According to WC, Ag2TlAsS4 in I222, No. 23 (remark: doubtful: it includes the strain energy of another functional's geometry) has a formation energy per atom of -0.12 eV atom⁻¹. At the r2SCAN level, Sr4YPt4 in C2/m, No. 12 shows a formation energy per atom of -0.88 eV atom⁻¹. According to r2SCAN, Al6AsP5 in R3, No. 146 has a formation energy per atom of -0.72 eV atom⁻¹. According to PBEsol, Co3Ni2Si5 in P4/mmm has a formation energy per atom of -0.47 eV atom⁻¹. At the PBEsol level, GaSb in R-3m shows a formation energy per atom of -0.05 eV atom⁻¹. As measured, GaSb (F-43m) has a formation enthalpy of -9.9 kcal/mol (298 K). According to r2SCAN, BaMgSnAs2 in Cmc21, No. 36 (remark: doubtful: it includes the strain energy of another functional's geometry) has a formation energy per atom of -0.79 eV atom⁻¹. At the PET-OMat-S (machine-learned potential) level, a two-dimensional (2D) nanosheet of Hf2VSnS8 in P2/m, No. 10 (1 monolayer) (remark: doubtful: it includes the strain energy of another functional's geometry) shows a formation energy per atom of -1.04 eV atom⁻¹. At the SOGGA level, Zn5SSe2Te2 in Cm, No. 8 (remark: doubtful: it includes the strain energy of another functional's geometry) shows a formation energy per atom of -0.51 eV atom⁻¹. According to vdW-DF-C09, CsRb3C4O4 in Amm2, No. 38 (remark: doubtful: it includes the strain energy of another functional's geometry) has a formation energy per atom of -0.95 eV atom⁻¹. According to LDA, ZnHg2SSe2 in Cmc21, No. 36 (remark: doubtful: it includes the strain energy of another functional's geometry) has a formation energy per atom of -0.40 eV atom⁻¹. According to r2SCAN+rVV10, CsLaIn2I6 in R3, No. 146 (remark: doubtful: it includes the strain energy of another functional's geometry) has a formation energy per atom of -1.45 eV atom⁻¹. At the MACE-MPA-0 (machine-learned potential) level, CaMgGa3 in I-4m2, No. 119 shows a formation energy per atom of -0.38 eV atom⁻¹. According to LDA, Ti3SnC in P4/mbm (remark: doubtful: it includes the strain energy of another functional's geometry) has a formation energy per atom of -0.67 eV atom⁻¹. According to PBEsol, Ag2HgGeS3Se in Cm, No. 8 has a formation energy per atom of -0.22 eV atom⁻¹. At the PBEsol level, Ag2BiAlS4 in Pmn21 shows a formation energy per atom of -0.46 eV atom⁻¹. According to HSE06, Cu8Li3Zn3 in C2/m (remark: doubtful: it includes the strain energy of another functional's geometry) has a formation energy per atom of -0.09 eV atom⁻¹. At the HSE06 level, CsSrSbBr6 in P312, No. 149 shows a formation energy per atom of -1.57 eV atom⁻¹. At the r2SCAN-L level, CrNi5 in P4/mmm (remark: doubtful: it includes the strain energy of another functional's geometry) shows a formation energy per atom of 0.03 eV atom⁻¹. According to PBEsol, BaAg2VSe3S in P1, No. 1 has a formation energy per atom of -0.76 eV atom⁻¹. According to rSCAN, Hf4Bi2SbP in P-3m1, No. 164 (remark: doubtful: it includes the strain energy of another functional's geometry) has a formation energy per atom of -0.64 eV atom⁻¹. According to SevenNet-0 (machine-learned potential), Sr4Cu2O4BrClI2 in Amm2, No. 38 has a formation energy per atom of -1.94 eV atom⁻¹. According to LDA, AgSn2As3 in Cc has a formation energy per atom of 0.03 eV atom⁻¹. According to PBEsol, Sr3Ca3HfO8 in C2/m, No. 12 has a formation energy per atom of -3.09 eV atom⁻¹. At the r2SCAN level, Fe4Pt5Pd in P4/mmm, No. 123 shows a formation energy per atom of -0.31 eV atom⁻¹.